Calculated properties

A neutral germanium monovacancy (V_Ge) (site 3 of 5) in SiGe5N8 in Pm, No. 6 (28-atom cell) was studied in PBEsol, where its total magnetization of the cell equals 4.001 μ_B.
A substitutional manganese impurity at the lithium site (Mn_Li) in LiInO2 in P4/nmm, No. 129 (under +1.5% of biaxial strain in the (001) plane (on the ordered crystal's own axes), 25% Mn) was studied in r2SCAN (remark: doubtful: the moment doesn't fit the electron count, so bands are partly filled on this k-mesh), where its total magnetization of the cell equals 4.962 μ_B and its largest atomic spin magnetic moment equals 4.204 μ_B.
Within PBEsol, a neutral Ti vacancy in TiO2-II in Pbcn (24-atom cell) is found to have a total magnetization of the cell of 4 μ_B and a largest atomic spin magnetic moment of 0.541 μ_B.
Within PBE, a substitutional chlorine impurity at the sulfur site (Cl_S) (site 1 of 7) in W4S7Se in P3m1, No. 156 (1 in 28) (remark: doubtful) is found to have a total magnetization of the cell of 0.245 μ_B and a largest atomic spin magnetic moment of 0.046 μ_B.
A substitutional oxygen impurity at the nitrogen site (O_N) (next to 3 Ge) in Ge3Si3N8 in P-6, No. 174 (6.25% O) was studied in PBE+D3(BJ) (remark: doubtful), where its total magnetization of the cell equals 0.279 μ_B and its largest atomic spin magnetic moment equals 0.035 μ_B.
Within LDA, a neutral Ga vacancy (site 3 of 3) in InGa3Al2N6 in P3m1 (36-atom cell) (remark: doubtful: the moment doesn't fit the electron count, so bands are partly filled on this k-mesh) is found to have a total magnetization of the cell of 2.839 μ_B and a largest atomic spin magnetic moment of 0.254 μ_B.
Within PBEsol, a neutral Se vacancy in Mn2SSe in R-3m (28-atom cell) is found to have a total magnetization of the cell of 0.030 μ_B and a largest atomic spin magnetic moment of 3.879 μ_B.
Within PBE, a substitutional mercury impurity at the aluminum site (Hg_Al) (6-fold site) in InGaAl2O6 in Cm, No. 8 (1 in 6) is found to have a total magnetization of the cell of 1 μ_B and a largest atomic spin magnetic moment of 0.185 μ_B.
Within revPBE, neutral interstitial copper (Cu_i) in ilmenite-type LiNbO3 in R-3, No. 148 (40-atom cell) is found to have a total magnetization of the cell of 0.981 μ_B and a largest atomic spin magnetic moment of 0.193 μ_B.
A neutral lithium monovacancy (V_Li) (next to 8 Li) in cubic Li3Sb (32-atom cell) was studied in PW91 (remark: doubtful), where its total magnetization of the cell equals 0.000 μ_B and its largest atomic spin magnetic moment equals 0.000 μ_B.
Within r2SCAN, a substitutional carbon impurity at the nitrogen site (C_N) (next to 6 Y) in Y3AlN4 in R-3m, No. 166 (1 in 16) (remark: doubtful) is found to have a total magnetization of the cell of 0.948 μ_B and a largest atomic spin magnetic moment of 0.449 μ_B.
Within PBEsol, a substitutional gold impurity at the cadmium site (Au_Cd) in wurtzite CdS (1 in 18) (remark: doubtful) is found to have a total magnetization of the cell of 0.249 μ_B and a largest atomic spin magnetic moment of 0.057 μ_B.
Within PBE, neutral interstitial fluorine (F_i) in AgHF2 in R-3m, No. 166 (52-atom cell) is found to have a total magnetization of the cell of 1 μ_B and a largest atomic spin magnetic moment of 0.086 μ_B.
P substituting for Se in WMoSe2Te2 in P-6m2 (12.5% P) was studied in HSEsol (remark: doubtful), where its total magnetization of the cell equals 0.500 μ_B and its largest atomic spin magnetic moment equals 0.050 μ_B.
Within revPBE+D3(BJ), a substitutional carbon impurity at the nitrogen site (C_N) in γ-Ge3N4 (6.25% C) (remark: doubtful) is found to have a total magnetization of the cell of 0.499 μ_B and a largest atomic spin magnetic moment of 0.075 μ_B.
A neutral indium monovacancy (V_In) in In2GeSiO7 in Cm, No. 8 (33-atom cell) was studied in PBEsol, where its total magnetization of the cell equals 2.999 μ_B and its largest atomic spin magnetic moment equals 0.469 μ_B.
N substituting for O (site 3 of 3) in Ruddlesden–Popper Sr3Ti2O7 in I4/mmm (3.57% N) was studied in PBE, where its total magnetization of the cell equals 1 μ_B and its largest atomic spin magnetic moment equals 0.538 μ_B.
A substitutional lanthanum impurity at the calcium site (La_Ca) in CaSrF4 in R-3m, No. 166 (1 in 4) was studied in PBE (remark: doubtful), where its total magnetization of the cell equals 0.221 μ_B and its largest atomic spin magnetic moment equals 0.123 μ_B.
A neutral N vacancy in alpha-TiNI in Pmmn (24-atom cell) was studied in PBE+D3(BJ) (remark: doubtful), where its total magnetization of the cell equals 0.099 μ_B and its largest atomic spin magnetic moment equals 0.014 μ_B.
Within PBE, a substitutional chromium impurity at the manganese site (Cr_Mn) in rutile MnF2 in P42/mnm, No. 136 (1 in 8) is found to have a total magnetization of the cell of 1 μ_B and a largest atomic spin magnetic moment of 4.546 μ_B.
A substitutional bismuth impurity at the titanium site (Bi_Ti) in SrTiO3 in R3m, No. 160 (1 in 7) was studied in r²SCAN+rVV10, where its total magnetization of the cell equals 1 μ_B and its largest atomic spin magnetic moment equals 0.130 μ_B.
A neutral oxygen monovacancy (V_O) (next to 2 Zr) in Ba2ZrSnO6 in P4/mmm, No. 123 (30-atom cell) was studied in LAK (remark: doubtful), where its total magnetization of the cell equals 0.220 μ_B and its largest atomic spin magnetic moment equals 0.016 μ_B.
Within PBEsol, a neutral Na vacancy in NaMgBO3 in C2/c (36-atom cell) (remark: doubtful) is found to have a total magnetization of the cell of 0.497 μ_B and a largest atomic spin magnetic moment of 0.038 μ_B.
A substitutional gallium impurity at the zinc site (Ga_Zn) in ZnAl2O4 spinel in Fd-3m, No. 227 (25% Ga) was studied in HSE03 (remark: doubtful), where its total magnetization of the cell equals 0.500 μ_B and its largest atomic spin magnetic moment equals 0.185 μ_B.